First-principles data

At the r2SCAN+rVV10//rev-vdW-DF2 level, N2O/Ru(0001) precovered with cod at a density of 1.3 nm⁻² (1.59 nm² cell, cod: 1,5-cyclooctadiene) (remark: the same calculation in rev-vdW-DF2 missed its lab check on clean surfaces) shows an adsorption energy (negative if bound) of -1.63 eV.

According to rev-vdW-DF2, adsorbed MoCl4 on tetragonal MoSi2(112) (Si termination, 5.6 I/nm² preadsorbed) (1.24 nm² cell) (remark: this method missed its lab check on clean surfaces; the surface itself rearranges; the layer rearranges into a higher form than its reference, and a lower one may exist; the search may have missed a lower arrangement of the layer) has an adsorption energy (negative if bound) of -0.70 eV.

According to RPBE//rev-vdW-DF2, H-precovered Mo(110) (10.7 H per nm²) with adsorbed MoI4 (1.12 nm² cell) (remark: the same calculation in rev-vdW-DF2 missed its lab check on clean surfaces; it may split as it lands) has an adsorption energy (negative if bound) of -3.20 eV.

At the r2SCAN+rVV10 level, acetic acid adsorbed on a free monolayer of MoSe2 (coverage 0.66 per nm², intact) (remark: not checked against measurements) shows an adsorption energy (negative if bound) of -0.31 eV.

According to rev-vdW-DF2//r2SCAN+rVV10, NO adsorbed on fluorinated bixbyite Y2O3(111), with 3.1 bridging F per nm² (coverage 0.52 per nm², intact) (remark: not checked against measurements) has an adsorption energy (negative if bound) of -0.47 eV.

At the r2SCAN+rVV10//rev-vdW-DF2 level, CH3 adsorbed on Ru/Si-terminated CsCl-type RuSi(110) precovered with 8.2 CH3 per nm² (0.97 nm² cell) (remark: the same calculation in rev-vdW-DF2 missed its lab check on clean surfaces; the surface itself rearranges; the layer rearranges into a higher form than its reference, and a lower one may exist) shows an adsorption energy (negative if bound) of -0.88 eV and a change in adsorption energy from the clean surface (positive if weaker) of 0.80 eV.

According to r2SCAN+rVV10, N2 on the bare MgO(100) surface (coverage 0.71 per nm², intact) has an adsorption energy (negative if bound) of -0.20 eV.

At the r2SCAN+rVV10//rev-vdW-DF2 level, Al(N(CH3)2)2Cl adsorbed on Al/Cu-terminated θ-CuAl2(101) (remark: the same calculation in rev-vdW-DF2 missed its lab check) shows an adsorption energy (negative if bound) of -2.80 eV and a formation energy (against Al(s), CH4(g), NH3(g), HCl(g) and H2(g)) of -0.16 eV.